1. PtSi2 [Fm-3m]: PBEsol density of states within about 0.4 eV of the Fermi level 0.314 states/eV per atom, highest zone-centre vibration of the computed cell 411.0 cm⁻¹
2. In3Te2 [C2/m]: BEEF-vdW density of states within about 0.4 eV of the Fermi level 0.391 states/eV per atom
3. Hf$_{8}$In [I4/mmm, #139]: PBEsol density of states within about 0.4 eV of the Fermi level 1.029 states/eV per atom, shear modulus (Hill average) 54.19 GPa, Young's modulus (Hill average) 139.4 GPa, elastic constant C11 187.4 GPa, elastic constant C12 56.83 GPa, elastic constant C13 86.90 GPa
4. Co$_{5}$Nb$_{2}$Rh [I4/mmm, #139]: r2SCAN density of states within about 0.4 eV of the Fermi level 0.815 states/eV per atom, highest zone-centre vibration of the computed cell 290.5 cm⁻¹, energy of mixing from NbRh3 and NbCo3 in the Pm-3m structure 26.99 meV/atom
5. ordered Ta$_{2.5}$Nb$_{0.5}$Ru [I4/mmm, #139]: PBEsol density of states within about 0.4 eV of the Fermi level 0.581 states/eV per atom, shear modulus (Hill average) 96.91 GPa, Young's modulus (Hill average) 256.2 GPa, highest zone-centre vibration of the computed cell 239.4 cm⁻¹, energy of mixing from Ta3Ru and Nb3Ru in the P4/mmm structure -8.782 meV/atom, Poisson's ratio (Hill average) 0.322
6. MgHfNi2 [Cmmm]: PBEsol density of states within about 0.4 eV of the Fermi level 0.630 states/eV per atom, highest zone-centre vibration of the computed cell 282.7 cm⁻¹
7. Y6BiO12 [R-3], -3% biaxial strain in the (11-20) plane: vdW-DF2 density of states within about 0.4 eV of the Fermi level 0.536 states/eV per atom
8. La2Cr4Si3GeC2 [I4mm]: rev-vdW-DF2 density of states within about 0.4 eV of the Fermi level 0.745 states/eV per atom, spin polarisation near the Fermi level 5.82 %, largest spin moment on one atom 1.060 μB